Computed values

| compound | case | theory | remark | adsorption energy before reaction (negative if bound) [eV] | reaction energy ΔE, separated reactants → product [eV] |
|---|---|---|---|---|---|
| Cl-terminated Si(110) | reaction GeCl2(g) + Cl* → GeCl3* (insertion in a surface bond) at a surface Si atom, A = 1.25 nm² per surface cell | HSE06-D3(BJ)//r2SCAN+rVV10 | not checked against measurements; includes the strain of a crowded layer | -0.50 | 0.21 |